Calculated properties

[PBEsol ΔSCF on r2SCAN+rVV10 geometries] hydroxylated bixbyite In2O3(111), with 3.4 bridging OH per nm², surface In atom (bonded to 5 O, and to O of the adsorbate; 1.3 Å below the adsorbate-free surface's top heavy atom) beside reacted acetylacetone (enol) (split into C5H7O2 (on In) and H (on O)), coverage 0.56 per nm² (remark: its calibration, in a metal, may not carry over; other products may be lower): In 3d5/2 BE (vs. E_vac of the adsorbate-free surface, one-point calibration to experiment) = 448.65 eV
[HSE06] β-Ga2O3 [C2/m, no. 12], Ir_Ga, on the Ga site with 6 O neighbours at a mean 2.00 Å, net spin 1 μB at charge +1 and 0 μB at charge 0: (0/+1) level relative to the valence band maximum = 2.32 eV, (0/+1) level's depth below the conduction band minimum = 1.89 eV [experiment: Ga2O3 (C2/m): defect level below the conduction band = 2.25 eV (single crystal, for Ir, deep donor, Ir3+/Ir4+, Ga(II) site, optical threshold, photoinduced IR absorption)]
[HSE06] α-Al2O3 [R-3c], Y on Al's site next to Zn on Al's site, in its lowest form at each charge (remark: not checked against measurements): relaxation volume ΔV_rel of the 0 charge state = 17.9 Å³
[r2SCAN+rVV10] AlInSeTe2 monolayer (α-In2Se3 type, Te-Al-Se-In-Te bottom to top), the polar form is the one with its fourfold metal below, in a form that is polar, but stacked as AbBaC, on the polar form's lattice (remark: not checked against measurements): energy relative to the polar phase = 10.37 meV per 5-atom cell
[r²SCAN] V2N [P-31m, no. 162], vacancy-assisted Re migration, on V's site, paired with a vacancy of V: net atomic charge of Re from Bader analysis, lowest-energy state = 0.01 e, magnetic moment of the rhenium atom in the minimum-energy configuration = 0 Bohr magnetons, ΔV_rel (ground state) = -1.2 Å³, minimum Re-N distance in the ground state = 2.02 Å
[HSE06] monoclinic HfO2, Sc_Hf–In_Hf, charge -1, spin 1/2, about C1 symmetry, nucleus: Sc with 7 O at 2.09 to 2.26 Å, part of the defect, 2.1 Å from the atom with the most spin (remark: transition-metal guests' couplings missed their lab check; a lower, rearranged state exists): scandium-45 isotropic hyperfine constant = -15.9 MHz, anisotropic hyperfine constant b of ⁴⁵Sc (A∥ = a + 2b) = -0.66 MHz
[PBEsol on HSE06 geometries] B1 MgO, V_Mg–Na_Mg, charge 0, spin 3/2, about Cs symmetry, nucleus: O with 4 Mg at 2.02 to 2.17 Å and 1 Na at 2.25 Å, with the most spin, mean of 2 alike: a_iso(¹⁷O) = -7.47 MHz, ¹⁷O dipolar hyperfine coupling T (A∥ = a_iso + 2T) = -22.8 MHz, electric quadrupole interaction constant eQV_zz/h of O-17 = -8.36 MHz, net spin within the atom's Voronoi cell = 0.554 electrons
[PBEsol + non-self-consistent spin-orbit coupling on rescaled r2SCAN geometries] Ta2Si [I4/mcm, no. 140], freestanding (100) thin film (t = 0.41 nm), 4 atomic layers, both faces Si-terminated, 300 K, current along [001] (remark: not checked against measurements): Sharvin conductance per unit width with EF shifted by -0.2 eV = 4.63 G₀/nm, Sharvin conductance per unit width with EF shifted by -0.1 eV = 3.44 G₀/nm, Sharvin conductance per unit width with EF shifted by +0.1 eV = 3.84 G₀/nm, Sharvin conductance per unit width with EF shifted by +0.2 eV = 4.03 G₀/nm
[HISS] W on Hf's site near the interface of amorphous HfO2 on monolayer WSe2, 1.8 Å into the amorphous HfO2 from interface 1, at a site bonded to 5 O (remark: one site in one model; one charge is only metastable; includes a wider rearrangement of the stack; not converged with the cell's size; the same calculation in HSE06 missed its lab check): thermodynamic charge transition level ε(0/-1) relative to the valence band maximum of monolayer WSe2 = 2.09 eV, thermodynamic charge transition level ε(0/-2) relative to the valence band maximum of monolayer WSe2 = 1.98 eV, thermodynamic charge transition level ε(-1/-2) relative to the valence band maximum of monolayer WSe2 = 1.87 eV
[HSE06] an O vacancy with added H near the interface of Hf0.5Zr0.5O2/SiO2 on Si(001), 0.1 Å into the amorphous Hf0.5Zr0.5O2 from interface 2, the first interface of SiO2 with Hf0.5Zr0.5O2 (remark: one site in one model; the defect moves or rebonds away from this site; includes a wider rearrangement of the stack; a lower structure may be missing; the passivant doesn't stay bonded at the defect; its depth differs with its charge; not checked against measurements): Eb vs. free H atom (EF = EV of Si, positive if bound) = 2.46 eV, E_bind (isolated H atom reference, EF = EV + Eg/2 of Si, > 0 if bound) = 1.89 eV
[r2SCAN+rVV10] one S atom on a free-standing h-BN sheet one atomic layer thick with a hole made by removing one six-membered ring, its 6 edge atoms each bearing a single H, where it lands: calculated E_LUMO − E_HOMO at Γ (72 sheet atoms per periodic cell) = 3.41 eV
[r²SCAN] 4H-SiC [P63mc], N on C's site next to a vacancy of C, on the hexagonal site of C and the quasi-cubic site of C, net spin 0 μB at charge +1 and 1 μB at charge 0, in a metastable form at charge 0: mass-weighted displacement ΔQ between charge states +1 and 0 = 2.40 amu^½ Å, maximum ionic displacement between the +1 and 0 charge states = 0.30 Å